Simulation summary

rev-vdW-DF2 run on PbGeP2 [R3m], at 3 GPa finished: dilatation ΔV/V = -9.196 %
r²SCAN run on SnSi2CGe2 [P3m1], at 15 GPa finished: dilatation ΔV/V = -12.42 %
PBE run on delafossite AuAlO2 [R-3m], at 3 GPa finished: dilatation ΔV/V = -2.081 %
PBEsol run on TiTaNbC3 [P-3m1], at 4 GPa finished: dilatation ΔV/V = -1.261 %
PBE run on HfGeO4 [P-4m2], at 16 GPa finished: dilatation ΔV/V = -8.496 %
PBE+D3(BJ) run on 1T-TaS2 [P-3m1], at 8 GPa finished: dilatation ΔV/V = -10.57 %
PBE run on AgCuCl2 [P3m1], at 4 GPa finished: dilatation ΔV/V = -9.811 %
PBE run on GaAlNP [R3m], at 5 GPa finished: dilatation ΔV/V = -4.451 %
PBE run on HfO2 [P42/nmc], at 10 GPa finished: dilatation ΔV/V = -4.854 %
PBEsol run on TiTaRu2 [P4/mmm], at 2 GPa finished: dilatation ΔV/V = -0.786 %
PBEsol run on MnFeCo6 [P4/mmm], at 3 GPa finished: dilatation ΔV/V = -2.701 %
rev-vdW-DF2 run on WMoTe4 [P-6m2], at 2 GPa finished: dilatation ΔV/V = -4.518 %
PBE+D3(BJ) run on ScAuH2F2 [R3m], at 4.5 GPa finished: dilatation ΔV/V = -9.836 %
r2SCAN+D3(BJ) run on Cu2ZnSnO4 [P4mm], at 1.5 GPa finished: dilatation ΔV/V = -4.750 %
rev-vdW-DF2 run on Si3C2Ge [P3m1], at 4 GPa finished: dilatation ΔV/V = -4.335 %
r²SCAN run on LiCuCl2 [R-3m], at 12 GPa finished: dilatation ΔV/V = -15.71 %